Computed values

MgGeN2 [R3m], +1.5% biaxial strain in the (0001) plane, other dimensions held
functional: DFT-PBE
strain energy: 5.405 meV/atom
mean in-plane stress σ∥ (positive = tensile): 4.630 GPa

tetragonal B3N2As [I-4m2], -3% [100] uniaxial strain, lateral dimensions fixed
functional: PET-MAD-S 1.6+D3(BJ) (machine-learned potential)
strain energy: 10.51 meV/atom
σ_uniaxial (tensile > 0): -14.14 GPa

orthorhombic ordered Si0.5Ge0.5 [Pmma], -1.5% (001) biaxial strain, out-of-plane dimension fixed
functional: Tersoff (force field)
strain energy: 6.205 meV/atom
mean in-plane stress σ∥ (positive = tensile): -3.214 GPa

tetragonal ordered In0.5Al0.5P [P-4m2], -0.8% [110] uniaxial strain
functional: PET-OMat-S (machine-learned potential)
strain energy: 0.285 meV/atom
σ_uniaxial (tensile > 0): -0.511 GPa

rhombohedral aluminium hydride [R-3c], +1.5% (0001) biaxial strain, out-of-plane dimension fixed
functional: DFT-PBEsol
strain energy: 0.820 meV/atom

zinc-blende aluminum monophosphide, +1.6% (110) biaxial strain, out-of-plane dimension fixed
functional: PET-OMAD-S (machine-learned potential)
strain energy: 6.340 meV/atom
mean in-plane stress σ∥ (positive = tensile): 2.996 GPa

2H-SiC [P63mc], +3% biaxial strain in the (0001) plane
functional: r2SCAN+D4
strain energy: 33.94 meV/atom
mean in-plane stress σ∥ (positive = tensile): 16.88 GPa

KLaS2 [R-3m], +3% biaxial strain in the (0001) plane
functional: PBEsol+D3(BJ)
strain energy: 12.90 meV/atom
mean in-plane stress σ∥ (positive = tensile): 2.615 GPa

wurtzite aluminium nitride [P6_3mc], (0001) in-plane biaxial strain of -2%
functional: MEAM (force field)
strain energy: 9.847 meV/atom
mean in-plane stress σ∥ (positive = tensile): -7.779 GPa

hcp elemental cadmium, +1.6% [0001] uniaxial strain, lateral dimensions fixed
functional: DFT-PBEsol
remark: doubtful: the k-mesh, or the interpolation on it, may be too coarse
strain energy: 1.437 meV/atom
σ_uniaxial (tensile > 0): 1.369 GPa

fcc iridium, +3% (001) biaxial strain, out-of-plane dimension fixed
functional: GFN1-xTB (tight binding)
strain energy: 39.23 meV/atom
mean in-plane stress σ∥ (positive = tensile): 12.36 GPa

orthorhombic ordered Si0.5Ge0.25Sn0.25 [Fmm2], -1% [010] uniaxial strain
functional: DFT-r2SCAN
strain energy: 0.690 meV/atom
σ_uniaxial (tensile > 0): -0.815 GPa

trigonal ordered Sc0.5In0.5N [P3m1], (0001) in-plane biaxial strain of -1%
functional: DFT (LDA)
strain energy: 1.959 meV/atom
mean in-plane stress σ∥ (positive = tensile): -2.186 GPa

trigonal Zn2BeS2Se [P3m1], (0001) in-plane biaxial strain of +1.5%
functional: PET-OMat-S (machine-learned potential)
strain energy: 3.804 meV/atom
mean in-plane stress σ∥ (positive = tensile): 2.035 GPa

zinc-blende CdTe [F-43m], +1.5% biaxial strain in the (001) plane, other dimensions held
functional: DFT-PBEsol
strain energy: 3.524 meV/atom
mean in-plane stress σ∥ (positive = tensile): 1.243 GPa

tetragonal strontium acetylide, +2% [110] uniaxial strain, lateral dimensions fixed
functional: DFT-PBEsol
strain energy: 1.896 meV/atom
σ_uniaxial (tensile > 0): 1.813 GPa

cubic boron monoarsenide, +3% (001) biaxial strain, out-of-plane dimension fixed
functional: PET-OMat-S (machine-learned potential)
strain energy: 23.11 meV/atom
mean in-plane stress σ∥ (positive = tensile): 8.328 GPa

cubic digold sulfide [Pn-3m], (001) in-plane biaxial strain of -1%
functional: DFT-r2SCAN
strain energy: 0.291 meV/atom
mean in-plane stress σ∥ (positive = tensile): -0.181 GPa

trigonal ZnBeS2 [P3m1], -1% [0001] uniaxial strain
functional: SevenNet-0 (machine-learned potential)
strain energy: 0.716 meV/atom
σ_uniaxial (tensile > 0): -1.326 GPa

cubic dimagnesium silicide, -2.25% (001) biaxial strain, out-of-plane dimension fixed
functional: PBEsol+D3(BJ)
strain energy: 11.13 meV/atom
mean in-plane stress σ∥ (positive = tensile): -3.967 GPa

tetragonal B2NAs [P-4m2], -3% [110] uniaxial strain
functional: revTPSS
strain energy: 8.699 meV/atom
σ_uniaxial (tensile > 0): -9.506 GPa

trigonal Mg2CaSb2 [P-3m1], (0001) in-plane biaxial strain of +0.5%
functional: PET-OMAD-S+D3(BJ) (machine-learned potential)
strain energy: 0.423 meV/atom
mean in-plane stress σ∥ (positive = tensile): 0.506 GPa

α-LiAlO2 [R-3m], -3% uniaxial strain along [0001]
functional: rigid-ion Morse (force field)
strain energy: 5.796 meV/atom
σ_uniaxial (tensile > 0): -7.836 GPa

rhombohedral sodium indate [R-3m], +3.6% (0001) biaxial strain, out-of-plane dimension fixed
functional: DFT (LDA)
strain energy: 28.88 meV/atom
mean in-plane stress σ∥ (positive = tensile): 9.887 GPa